Computed values

MgAu6Zn5 (Immm)
functional: r²SCAN
L* (CIELAB colour): 87
a*: 2
yellowness (b*): -5
chroma in the CIE L*a*b* colour space: 5

ScPd6Zn5 (Cmmm)
functional: r²SCAN
L* (CIELAB colour): 77
a*: 3
yellowness (b*): 2
chroma in the CIE L*a*b* colour space: 4

EuCo2Si2 (I4/mmm)
functional: r²SCAN
L* (CIELAB colour): 70
a*: 5
yellowness (b*): 0.00
chroma in the CIE L*a*b* colour space: 5

TaPdB (Cmcm)
functional: r²SCAN
L* (CIELAB colour): 78
a*: -1
yellowness (b*): 0.00
chroma in the CIE L*a*b* colour space: 1